Computed values

Task: estimate the transition-state theory on HSE06-D3(BJ)//r²SCAN+rVV10 result for the reaction O-H* + SiHMe3 → O-SiMe3* + H2 (first ligand exchange) on low-cristobalite SiO2(101) carrying 4.9 single (Q³) SiOH groups per 100 Å² (cell area 1.63 nm²) (remark: r2SCAN+rVV10 missed its lab check on barriers).
Answer: log10(k/s⁻¹) from the adsorbed state at 300 °C -2.6 and log10(k/s⁻¹) from the adsorbed state at 400 °C -0.4